First-principles data

[DFT (r2SCAN)] amorphous InGaZnO4, Ga atom (bonded to 4 O; 3.55 Å from the defect) at an O vacancy (charge 0; the missing O was bonded to 3 In and 1 Zn; nearest metals In at 1.7 Å, Zn at 1.7 Å, In at 2.3 Å, In at 2.6 Å and Ga at 3.6 Å) (remark: such values missed their lab check; a learned potential made the glass; the sign means little, as η is near 1): ⁷¹Ga quadrupolar coupling constant C_Q = 13.3 MHz, EFG asymmetry parameter η = 0.90